Crystal & Symmetry & System & Method & Volume [Å^3/atom] \\
\hline
Si$_{2}$CGe & P$\bar{4}$m2 & +1% [110] uniaxial strain & GFN1-xTB (tight binding) & 16.3 \\
SnGe$_{2}$Se$_{3}$ & P$\bar{3}$m1 & - & GGA-PBEsol & 23.0 \\
Sr2InSbO6 & P4/mmm & - & r²SCAN & 13.7 \\
CdAg$_{2}$ & Immm & - & GGA-PBE & 18.9 \\
ordered Sn$_{0.5}$Si$_{0.5}$O$_{2}$ & P$\bar{3}$m1 & - & GGA-PBE & 22.3 \\
InGaAl2O6 & Cm & +4.5% biaxial strain in the (010) plane & GGA-PBEsol & 11.6 \\
ordered Rb$_{0.5}$Li$_{0.5}$TaO$_{3}$ & Fm$\bar{3}$m & at 2.5 GPa & GGA-PBEsol & 12.5 \\
ordered Cd$_{0.25}$Zn$_{0.75}$O & Cm & - & MACE-MPA-0 (machine-learned potential) & 13.5 \\